First-principles data

a freestanding Hf₀.₅Zr₀.₅O₂ membrane with (101) faces and 4 cation layers, derived from the polar oIII polymorph (Pca2_1) (polar axis c, Hf and Zr in alternate planes, 1×2 cell, with 1 × (O²⁻ added on the positive face and O²⁻ taken off on the negative face) per 74 Å² cell) was studied in r2SCAN+rVV10 (remark: not checked against measurements; it may have no barrier to the lower form; only metastable), where its energy above the lowest structure found for this film equals 64 meV per cation and its vacuum level at the polarization's positive face minus that at its negative face equals 0.02 eV. Within r2SCAN, interstitial Pd in wurtzite BeO (P63mc) is found to have a Bader charge of the Pd atom (defect charge +4) of 1.42 e, a Bader charge of the Pd atom (defect charge +3) of 1.13 e, a Bader charge of the Pd atom (defect charge +2) of 0.81 e, a Bader charge of the Pd atom (defect charge +1) of 0.39 e, a Bader charge of the Pd atom (defect charge 0) of -0.23 e and a Bader charge of the Pd atom (defect charge -2) of -1.59 e. Within PBEsol on HSE06 geometries, the (Nb_Zr–C_O) defect complex in monoclinic zirconia (#14) (charge 0, spin 1/2, on the O site with 4 Zr at a mean 2.21 Å, about C1 symmetry, nucleus: C with 1 Nb at 2.01 Å and 3 Zr at 2.27 to 2.38 Å, part of the defect and with the most spin) (remark: this charge is never the stable one) is found to have an isotropic ¹³C hyperfine coupling a of 32.8 MHz, an axial ¹³C hyperfine coupling b (A∥ = a + 2b) of 50.8 MHz and a net spin on the atom (in its Voronoi cell) of 0.625 electrons. Within DD-PBE0 on HSE06 geometries, the (S_O–Cu_Zn) defect complex in zinc oxide (charge +1, spin 1, about Cs symmetry, nucleus: Cu with 3 O at 1.88 to 1.90 Å and 1 S at 2.24 Å, part of the defect and with the most spin) (remark: not checked against measurements) is found to have a quadrupole coupling eQVzz/h of ⁶³Cu of -28.4 MHz.